Computed values

[PBEsol ΔSCF on r2SCAN+rVV10 geometries] p(2×2)-O/Pt(111) (0.25 ML, fcc hollow), surface Pt atom (bonded to 9 Pt, and to C of the adsorbate; 1.0 Å below the adsorbate-free surface's top heavy atom; one of 2 alike) beside the adsorbed product of the step Ru(dmbd)(CO)3 → Ru(dmbd)(CO)2* + CO* (dmbd = 2,3-dimethylbutadiene), coverage 0.94 per nm² (remark: its lab check passed, but had no case like this; the program warned about the relaxation's electronic state; the product may have lower forms): BE(Pt 4f7/2) relative to the Fermi edge with single-line experimental calibration = 71.33 eV, Pt 4f7/2 chemical shift referenced to the substrate's own Pt 4f7/2 line = 0.26 eV